Computed values

| formula | symmetry | method | mean atomic volume [Å^3/atom] |
|---|---|---|---|
| Ba4NaSb3O | I4/mcm | r2SCAN+rVV10 | 34.6 |